With PBEsol, we obtain for Fe$_3$CoB$_4$ (Pm, No. 6) (uniaxial strain ε = -3.6% along [010]) a D(E) averaged from about 0.2 eV below to about 0.2 eV above E$_F$ of 0.653 states/eV per atom, a DOS spin polarization near E$_F$ of -70.74 %, a max. atomic spin moment m$_s$ of 1.251 μ_B, a strain-induced change in total energy of 9.084 meV per atom and a uniaxial stress (+ tensile, − compressive) of -10.91 GPa.
With PBE, we obtain for α-Si3N4 (P31c) (-2.4% uniaxial strain along [11-20], other dimensions held) (remark: doubtful) a strain-induced change in total energy of 8.022 meV per atom.